DFT results

crystal	symmetry	theory	result
KLi6BiO6	R-3m	r2SCAN	Fröhlich coupling constant α for electrons 2.24; polaron binding energy for electrons 135 meV; effective mass of the electron polaron 0.85 m₀; average LO phonon energy 59 meV
Tl2GeS3	P-1, triclinic	r2SCAN+rVV10 and r2SCAN	Fröhlich coupling constant α for electrons 1.92; polaron binding energy for electrons 36 meV; effective mass of the electron polaron 0.67 m₀; hole–LO-phonon Fröhlich coupling αh 2.28; stabilisation energy of the hole polaron 43 meV; hole polaron effective mass 1.1 m₀
YCuS2	P2_12_12_1, orthorhombic	r2SCAN	Fröhlich coupling constant α for electrons 1.03; polaron binding energy for electrons 38 meV; effective mass of the electron polaron 0.72 m₀; hole–LO-phonon Fröhlich coupling αh 1.50; stabilisation energy of the hole polaron 55 meV; hole polaron effective mass 1.6 m₀
As2Se2S	C2/m, monoclinic	r2SCAN+rVV10 and r2SCAN	Fröhlich coupling constant α for electrons 0.670; polaron binding energy for electrons 13 meV; effective mass of the electron polaron 0.21 m₀; hole–LO-phonon Fröhlich coupling αh 1.03; stabilisation energy of the hole polaron 20 meV; hole polaron effective mass 0.56 m₀
Ca5P8	C2/m	r2SCAN	Fröhlich coupling constant α for electrons 0.883; polaron binding energy for electrons 30 meV; effective mass of the electron polaron 0.60 m₀; hole–LO-phonon Fröhlich coupling αh 0.988; stabilisation energy of the hole polaron 34 meV; hole polaron effective mass 0.82 m₀
Ba3YIrO6	R-3c	r2SCAN	Fröhlich coupling constant α for electrons 3.93; polaron binding energy for electrons 179 meV; average LO phonon energy 44 meV
SnHPO4 (stannous hydrogen phosphate)	P2_1/c, monoclinic	r2SCAN+rVV10 and r2SCAN	Fröhlich coupling constant α for electrons 4.08; polaron binding energy for electrons 193 meV; effective mass of the electron polaron 2.1 m₀; hole–LO-phonon Fröhlich coupling αh 5.39; stabilisation energy of the hole polaron 257 meV; average LO phonon energy 44 meV
CdIn2GeN4	I-42m, tetragonal	r2SCAN	Fröhlich coupling constant α for electrons 0.203; polaron binding energy for electrons 14 meV; effective mass of the electron polaron 0.073 m₀; hole–LO-phonon Fröhlich coupling αh 0.692; stabilisation energy of the hole polaron 49 meV; average LO phonon energy 69 meV
SrZrSi3O9	P-6c2	r2SCAN	Fröhlich coupling constant α for electrons 3.35; polaron binding energy for electrons 225 meV; effective mass of the electron polaron 1.7 m₀; hole–LO-phonon Fröhlich coupling αh 7.61; average LO phonon energy 64 meV
4H-plumbous iodide	P6_3mc, hexagonal	r2SCAN+rVV10 and r2SCAN	Fröhlich coupling constant α for electrons 2.18; polaron binding energy for electrons 29 meV; effective mass of the electron polaron 0.59 m₀; hole–LO-phonon Fröhlich coupling αh 3.46; stabilisation energy of the hole polaron 48 meV; hole polaron effective mass 2.0 m₀
BaC2O2N2 (barium cyanate)	R-3c, rhombohedral	r2SCAN	Fröhlich coupling constant α for electrons 6.37; hole–LO-phonon Fröhlich coupling αh 16.0; average LO phonon energy 39 meV
Bi12TiO20	I23, cubic	r2SCAN	Fröhlich coupling constant α for electrons 2.43; polaron binding energy for electrons 114 meV; effective mass of the electron polaron 1.3 m₀; hole–LO-phonon Fröhlich coupling αh 2.94; stabilisation energy of the hole polaron 139 meV; hole polaron effective mass 2.3 m₀
AgAlSiTe4	I-4	r2SCAN+rVV10 and r2SCAN	Fröhlich coupling constant α for electrons 0.293; polaron binding energy for electrons 8.6 meV; effective mass of the electron polaron 0.48 m₀; hole–LO-phonon Fröhlich coupling αh 0.305; stabilisation energy of the hole polaron 9.0 meV; hole polaron effective mass 0.50 m₀
GaAlN2	P3m1	r2SCAN	Fröhlich coupling constant α for electrons 0.574; polaron binding energy for electrons 58 meV; effective mass of the electron polaron 0.28 m₀; hole–LO-phonon Fröhlich coupling αh 1.38; stabilisation energy of the hole polaron 142 meV; hole polaron effective mass 2.1 m₀
K2Na(NH2)3	P4_2/m, tetragonal	r2SCAN	Fröhlich coupling constant α for electrons 4.04; polaron binding energy for electrons 154 meV; effective mass of the electron polaron 1.2 m₀; hole–LO-phonon Fröhlich coupling αh 18.8; average LO phonon energy 36 meV
CuBS2	P2_1, monoclinic	r2SCAN	Fröhlich coupling constant α for electrons 0.375; polaron binding energy for electrons 16 meV; effective mass of the electron polaron 0.93 m₀; hole–LO-phonon Fröhlich coupling αh 0.472; stabilisation energy of the hole polaron 19 meV; hole polaron effective mass 1.6 m₀